Calculated properties

## monoclinic ZrO2, Cl–Si defect pair (ClO–SiZr), charge 0, spin 1/2, on the O site with 3 Zr at a mean 2.09 Å, about C1 symmetry, nucleus: Zr with 7 O at 2.05 to 2.31 Å, 3.3 Å from the atom with the most spin
DFT-HSE06 results
remark: hardly checked against measurements for such a metal; this charge is never the stable one; much of the isotropic part may be the PAW potential's error; the isotropic part is numerically unsure by about 3 MHz; the orbital term is left out, and may be large; the isotropic part lacks core polarization
isotropic ⁹¹Zr hyperfine coupling a: 8.93 MHz

## HfZrO4 in Pc, La on Zr's site next to interstitial H, polar orthorhombic phase, Hf and Zr in alternate (001) planes, charge -1, spin 1/2, about C1 symmetry, nucleus: Zr with 7 O at 2.08 to 2.21 Å, 3.29 Å from the atom with the most spin
r²SCAN on HSE06 geometries results
remark: hardly checked against measurements for such a metal; this charge is never the stable one; much of the isotropic part may be the PAW potential's error; the isotropic part is numerically unsure by about 3 MHz; the orbital term is left out, and may be large; the isotropic part lacks core polarization; in a test radical the isotropic part was over 25% off the all-electron value
isotropic ⁹¹Zr hyperfine coupling a: 24.6 MHz